With r2SCAN, we obtain for Pb4STe3 (C2/m) (+1.5% uniaxial strain along [010]) a mean atomic volume of 32.8 Å3/atom.